Simulation summary

According to rev-vdW-DF2, CCHCHCC(CHC)CHO on Ru(10-15) has a nearest-neighbour C_ads–Ru_surf distance of 2.00 Å, a nearest-neighbour O_ads–Ru_surf distance of 2.03 Å, a r$_{max}$(C–C), adsorbate-internal bonds of 1.49 Å and an internal C-O bond length of the adsorbate of 1.34 Å.
At the transition-state theory on RPBE//r2SCAN+rVV10 level, the etch step *MoOF + *F → MoOF2(g) (the Mo is an adatom, and takes F from the terrace) on Mo(110) bearing 3.6 terrace F per nm² (1.12 nm² cell) (remark: not checked against measurements; a higher saddle may lie on the way; a lower path may exist; the products lie above the transition state) shows a log10(k/s⁻¹) for barrier crossing at 25 °C of 0.7, a log10(k/s⁻¹) for barrier crossing at 250 °C of 5.8 and a log10(k/s⁻¹) for barrier crossing at 600 °C of 8.5.
According to ωB97M-V//PBE0-D3(BJ), the gas-phase reaction [InH2I]2 → 2 InH2I (remark: not checked against measurements) has a dissociation enthalpy at 298 K of 109.2 kJ mol⁻¹, a reaction Gibbs free energy at 298 K and 1 bar of 61 kJ mol⁻¹, a reaction Gibbs free energy at 500 K and 1 bar of 25 kJ mol⁻¹ and a reaction Gibbs free energy at 700 K and 1 bar of -9 kJ mol⁻¹.
At the ωB97M-V/C-PCM//B3LYP-D4 level, OH⁻-induced splitting of In(OH)$_2$(H$_2$O)-AsH$_2$ (InAs model cluster) at its In–As bond under aqueous conditions (3 further explicit waters, etchant at 1 mol/L, hydrolysis) (remark: this method missed its lab check; the change with temperature is unreliable; the metal has fewer neighbors than in many solids, so may react far more easily than its film; the metal may hold too few waters; ωB97M-V's barriers on metals are below measured ones) shows a base-10 logarithm of the per-bond Eyring rate in s⁻¹ at 80 °C and an etchant concentration of 1 mol L⁻¹ of -3.5.
According to HSE06//r2SCAN+rVV10, a rearranged form of amorphous Si3N4 with F and NH, after replacing 0.9 N per nm² by 3 F each (1.16 nm² cell) (remark: one patch of a glass that a learned potential made) has a VBM of the upper half of the slab vs. vacuum of -7.48 eV and a conduction band edge of the slab's upper half on the absolute (vacuum) scale of -2.20 eV.
At the HSE06 on r2SCAN+rVV10 geometries level, layered hexagonal AlN alloyed with In (33.3% of the cation sublattice), flat layers imposed (clamped to the wurtzite phase's (0001) plane at +3% biaxial strain, one quasi-random Al32In16N48 cell) (remark: not checked against measurements) shows a film energy relative to the wurtzite-type film of 334.6 meV per formula unit.
At the rev-vdW-DF2 level, IrCl₃(ads) on Ir(111) shows a shortest iridium-iridium bond from adsorbate to surface of 2.55 Å, a nearest-neighbour Cl_ads–Ir_surf distance of 2.36 Å and a maximum Ir-Cl bond length within the adsorbate of 2.33 Å.
At the a collision-limit estimate on ωB97M(2)//PBE0-D3(BJ) level, the gas-phase reaction InF3(C2H4) → InF3 + C2H4 (remark: not checked against measurements) shows a log10(k∞,max/s⁻¹) at 200 °C of 7.8, a log10(k∞,max/s⁻¹) at 300 °C of 9.2 and a log10(k∞,max/s⁻¹) at 400 °C of 10.2.
According to rev-vdW-DF2//r2SCAN+rVV10, trimethylaluminium adsorbed on a full inhibitor layer of (dimethylamino)trimethylsilane (bound by SiMe3(NMe2) + H* → SiC3H9* + C2H7N; 2.7 per nm²), less one molecule per cell, on amorphous Al$_2$O$_3$ with 7.2 OH/nm² (1.11 nm² cell) (remark: not checked against measurements; one patch of a glass that a learned potential made; the slab has a lower form) has a molecular adsorption energy (negative if bound) of -1.58 eV.
At the r2SCAN meta-GGA level, a Ga atom (with a share of the trapped electrons; neighbours O at 1.86 and 1.90 Å; H at 1.99 Å; nearest metal Ga at 2.48 Å; 1.99 Å from the defect) at an O vacancy holding one H (charge -1; as H on metal; the missing O was bonded to 1 In, 1 Ga and 1 Zn; nearest metals Zn at 1.9 Å, In at 2.2 Å, Ga at 2.4 Å, Ga at 3.0 Å and Ga at 3.4 Å) in amorphous oxide with a metal composition of In:Ga:Zn = 2:1:1 (remark: not checked against measurements; a learned potential made the glass; metals trap two of the electrons, and in HSE06 such forms are almost never as stable as charge +1; includes a lasting rearrangement of the glass; without the cell's charged background, about 0.2 eV higher per unit of positive charge; with the core hole its sign may differ) shows an initial-state gallium 1s core-electron binding energy minus its mean value in the film without defects of 0.62 eV and a defect-induced initial-state shift in the Ga 1s binding energy of the same atom of 0.45 eV.
At the ωB97M-V/SMD//B3LYP-D4 with no outer waters level, the conversion of [B(OH)$_3$] to [B(C$_2$H$_3$O$_2$)(OH)$_2$] in water with uptake of C$_2$H$_4$O$_2$ and release of H$_2$O (ligand, in any protonation state: acetate) (remark: not checked against measurements, and ωB97M-V/SMD's mean absolute error on binding constants is 8.1 log units) shows a logarithm of the equilibrium constant (log_10 K) at 25 °C of -5.2 and a Δ$_r$G° at 25 °C of 29.6 kJ mol⁻¹.
According to DFT (PBEsol), HfO$_2$ with the monoclinic P21/c structure, B acceptors on 6.25% of the cation sublattice, O-site vacancies (1.56%) providing charge compensation (stress-free, one quasi-random Hf30B2O63 cell) (remark: not checked against measurements) has a tr(ε$_∞$)/3 of 4.78.
At the HSE06 hybrid DFT level, the Al-F pair (Al$_\text{La}$–F$_\text{O}$) in A-La$_2$O$_3$ (in its lowest form at each charge) (remark: not checked against measurements) shows an algebraically smallest eigenvalue of P$_{ij}$, the elastic dipole tensor, in the +1 charge state with E$_F$ at the valence-band edge (positive if the crystal expands) of -10.5 eV, an intermediate principal value of the elastic dipole tensor (positive = expansive) for charge state +1, Fermi level at the VBM of -7.5 eV and a largest principal value of the elastic dipole tensor in charge state +1 with the Fermi level at the VBM (positive for lattice expansion) of 2.9 eV.
At the r2SCAN on r2SCAN+rVV10 geometries level, the reaction Si-O + HF → Si-F + H-O of one molecule with one Si-O bond in Si$_{32}$C$_{16}$O$_{48}$H$_{32}$ model of organosilicate glass (SiCOH) in which one bridge in four is CH$_2$ (lowest found in a search over such bonds) (remark: the same calculation in r2SCAN+rVV10 missed its lab check on reaction energies; the glass is a bond-switching model) shows a reaction energy relative to the gas-phase molecule and the pristine glass (negative = exothermic) of -0.51 eV.
At the r2SCAN+rVV10 level, wz-AlN:Zn,Zr with 16.7% Zn and 16.7% Zr as percentages of all cation sites ((0001) film at +2% biaxial strain, one quasi-random Al32Zn8Zr8N48 cell, single domain) (remark: this method missed its lab check) shows an effective thin-film piezoelectric coefficient d$_{33}$,f (substrate-clamped, along the surface normal) of 11.85 pm/V.
According to ωB97M-V//ωB97X-D3(BJ), the gas-phase abstraction reaction of H atoms with SiH$_3$I to give SiH$_3$ and HI has a κ$_{Eck}$ at 100 °C for the highest-lying TS of 1, a κ$_{Eck}$ at 200 °C for the highest-lying TS of 1, a κ$_{Eck}$ at 300 °C for the highest-lying TS of 1 and a κ$_{Eck}$ at 400 °C for the highest-lying TS of 1.
According to r2SCAN meta-GGA, glide on (111) with slip vector 1/2[1-10] in cubic GaP (space group F-43m, cubic) (in the shuffle set, under 3% compressive strain along the plane's normal, counting the work against that constant stress) (remark: not checked against measurements) has an unstable SFE with both in-plane and out-of-plane relaxation of 1442 mJ/m² and a normalised shear displacement at the peak of the γ-line, relaxed laterally and along the normal of 0.5.
According to ωB97M-V/SMD//B3LYP-D4, the aqueous cleavage of the Si-O bond of Si(C2H5)(OH)2-OSiH3 (a cluster model of a low-k film or a silane's monolayer) by OH⁻ (3 further explicit waters, etchant at 1 mol/L, associative path) (remark: this method missed its lab check; the change with temperature is unreliable) has a ΔG‡(80 °C, largest rise from reactants or any earlier minimum) of 68.5 kJ mol⁻¹ and a base-10 logarithm of the per-bond Eyring rate in s⁻¹ at 80 °C and an etchant concentration of 1 mol L⁻¹ of 2.7.
According to ωB97M-V//r2SCAN+rVV10, CO$_2$ on chlorinated m-HfO$_2$(-111) with 2.3 on-top and 6.9 bridge-bonded Cl per nm² (coverage 0.76 per nm², intact) (remark: not checked against measurements) has an adsorption energy (negative if bound) of -0.25 eV.
According to B2GP-PLYP-D3(BJ)//ωB97X-D3(BJ), gaseous GeCl2 (name: germanium dichloride) (remark: not checked against measurements) has an adiabatic ionization potential of 10.08 eV, a vertical electron affinity of 1.14 eV, an adiabatic electron affinity E$_{ea}$ of 1.42 eV and a negative-ion vertical detachment energy of 1.62 eV.
According to PBEsol ΔSCF on r2SCAN+rVV10 geometries, an O atom (bonded to C, and to Si of the surface; O-C 1.36 Å, O-surface Si 1.71 Å) of intact adsorbed Mo(CO)6 on NiSi(010) (clean surface, Pnma indexing, b = shortest axis) (coverage 0.89 per nm²) (remark: its lab check passed, but had no case like this; the thin slab distorts; the surface is metastable, as it has a lower form; at best metastable, as a reacted form is lower; a bond of the surface opens) has a binding energy of the O 1s photoemission line (zero at the Fermi level, calibrated using one measured line) of 531.57 eV.
According to HSE06 on r2SCAN geometries, an O atom (bonded to 2 Ga and 1 Zn; 2.53 Å from the defect) at an O vacancy holding two H (charge 0; as two H on metals; the missing O was bonded to 2 Ga and 2 Zn; nearest metals Ga at 1.9 Å, Zn at 2.3 Å, Zn at 2.7 Å, Zn at 3.0 Å and Ga at 3.0 Å) in amorphous gallium zinc oxide with an atomic Ga:Zn ratio of 1:1 (remark: such values missed their lab check; a learned potential made the glass) has an electric quadrupole coupling constant C_Q of the O-17 nucleus of 4.78 MHz.
At the ωB97X-D3(BJ) level, the product complex of the gas-phase reaction Ti(N(CH3)2)4 + Si(NH2)4 → Ti(NHSi(NH2)3)(N(CH3)2)3 + HN(CH3)2 (singlet; second reactant: a molecular model of an amino group; surface modeled: silicon nitride) shows a Ti-N bond length (bond that breaks during the reaction) of 2.38 Å, a Mayer bond order of the reaction's scissile Ti–N bond of 0.30, a H-N bond length (bond that breaks during the reaction) of 2.78 Å, a Mayer bond order of the reaction's scissile H–N bond of 0.00, a r(Ti–N) for the bond made in the reaction of 1.97 Å and a Ti-N Mayer bond order (bond formed by the reaction) of 0.95.
At the RPBE-D3//r2SCAN+rVV10 level, MeOH adsorbed on amorphous InGaZnO4 with 6.9 OH per nm² (coverage 0.86 per nm², intact) (remark: not checked against measurements; one small patch, and a learned potential made the glass; the surface is metastable, as it has a lower form; at best metastable, as a reacted form is lower in r2SCAN+rVV10) shows an adsorption energy (negative if bound) of -0.73 eV.
At the r2SCAN+SOC level, δ-Al$_3$Pd$_2$ (r2SCAN structure) shows a ρλ along the a axis at constant λ of 13.0 ×10⁻¹⁶ Ω m², a ρ₀λ product along c (constant mean free path approximation) of 20.2 ×10⁻¹⁶ Ω m² and a resistivity scaling figure of merit ρλ (constant-λ approximation, from orientation-averaged σ) of 14.7 ×10⁻¹⁶ Ω m².
At the PBEsol + Boltzmann transport with a constant mean free path level, orthorhombic Ga$_8$Ir$_3$Lu$_3$ (space group Immm, orthorhombic) (r2SCAN structure, axes a < b < c) (remark: not checked against measurements) shows a [ρ(B) − ρ(0)]/ρ(0) (orbital, B ⊥ J, mean of three axes, Bλ = 100 T nm) of 3.7 %, a [ρ(B) − ρ(0)]/ρ(0) (orbital, B ⊥ J, mean of three axes, Bλ = 1000 T nm) of 90 %, a longitudinal Lorentz-force magnetoresistance Δρ/ρ$_0$ (three-axis mean, B × mean free path = 100 T nm) of 1.8 % and a longitudinal Lorentz-force magnetoresistance Δρ/ρ$_0$ (three-axis mean, B × mean free path = 1000 T nm) of 27 %.
According to CCSD(T)//ωB97X-D3(BJ), the gas-phase dissociation TeHI → TeI + H (remark: not checked against measurements) has a BDE(0 K) of 2.51 eV.
According to r2SCAN with semicore states, a Ga atom (bonded to 4 O at 1.82 to 1.90 Å) (the lower in coupling of 2 such) in amorphous In-Ga-Zn oxide (In:Ga:Zn = 2:3:1) (defect-free, quenched sample 1) (remark: such values missed their lab check; a learned potential made the glass) has a C_Q(⁷¹Ga) of 13.0 MHz.
At the DFT-LDA level, tetragonal (P42/nmc) HfO2 with Si on 18.8% of the cation sites (stress-free, one quasi-random Hf26Si6O64 cell) (remark: the same calculation in r2SCAN+rVV10 missed its lab check; the monoclinic phase is strongly distorted; the tetragonal cell is distorted, and is tetragonal only on average) shows a relative energy with respect to the monoclinic phase of -18.8 meV per formula unit.
At the scalar-relativistic MP2 level, an isolated neutral Hf–Bi atom pair (lowest electronic state found, relative to the separate atoms) (remark: not checked against measurements; lacks spin-orbit coupling, which matters here) shows a pair interaction energy at an interatomic distance of 2 Å of 3.010 eV, a pair interaction energy at an interatomic distance of 2.2 Å of -0.775 eV and a pair interaction energy at an interatomic distance of 2.4 Å of -1.925 eV.
According to transition-state theory on ωB97M-V//r2SCAN+rVV10, the reaction [C4H7O2]* + MoO2Cl2 → Cl* + [C4H7O2]MoO2Cl at a full inhibitor layer of butanoic acid (bound by nPrCOOH + OH* → C4H7O2* + H2O; 3.4 per nm²) on amorphous SiO$_2$ with 4.1 OH/nm² (1.45 nm² cell, gas at 10 Pa) (remark: not checked against measurements; one patch of a glass that a learned potential made; the slab has a lower form; with estimated vibrations) has a log10 k$_{fwd}$ (k$_{fwd}$ in s⁻¹, adsorbed reactant) at 400 °C of -1.4.
At the B2GP-PLYP-D3(BJ)//ωB97X-D3(BJ) level, gaseous WCp2 (name: bis(cyclopentadienyl)tungsten) (remark: the singlet is spin-contaminated, so the true gap is probably about twice this) shows an electronic energy difference (singlet minus triplet) of 0.16 eV.